PBE0-D3(BJ) on r²SCAN+rVV10 geometries run on amorphous MgAl2O4, one Kr atom (remark: not checked against measurements; a learned potential made the glass) finished: solution energy at the lowest site (from the free gas, negative if bound, median over 5 cells) = 1.97 eV
rev-vdW-DF2 on r²SCAN+rVV10 geometries run on HfAl2O5 (amorphous), one Ar atom (remark: not checked against measurements; a learned potential made the glass; in some cells counted from a lower form of the glass) finished: solution energy at the lowest site (from the free gas, negative if bound, median over 5 cells) = 1.65 eV
PBE0-D3(BJ) on r²SCAN+rVV10 geometries run on Na2Si2O5 (amorphous), one N2 molecule (remark: not checked against measurements; a learned potential made the glass) finished: solution energy at the lowest site (from the free gas, negative if bound, median over 5 cells) = -0.03 eV
PBE0-D3(BJ) on r²SCAN+rVV10 geometries run on amorphous Y2Si2O7, one H2 molecule (remark: not checked against measurements; a learned potential made the glass) finished: solution energy at the lowest site (from the free gas, negative if bound, median over 5 cells) = -0.14 eV
r²SCAN on r²SCAN+rVV10 geometries run on GeO2 (amorphous), one N2 molecule (remark: not checked against measurements; a learned potential made the glass) finished: solution energy at the lowest site (from the free gas, negative if bound, median over 5 cells) = -0.07 eV
r²SCAN on r²SCAN+rVV10 geometries run on CaMgSi2O6 (amorphous), one H2 molecule (remark: not checked against measurements; a learned potential made the glass) finished: solution energy at the lowest site (from the free gas, negative if bound, median over 5 cells) = 0.07 eV
PBE0-D3(BJ) on r²SCAN+rVV10 geometries run on amorphous GeSe2, one CO2 molecule (remark: not checked against measurements; a learned potential made the glass; in some cells counted from a lower form of the glass) finished: solution energy at the lowest site (from the free gas, negative if bound, median over 5 cells) = -0.40 eV
PBE0-D3(BJ) on r²SCAN+rVV10 geometries run on Zr2Al2O7 (amorphous), one Kr atom (remark: not checked against measurements; a learned potential made the glass) finished: solution energy at the lowest site (from the free gas, negative if bound, median over 5 cells) = 1.86 eV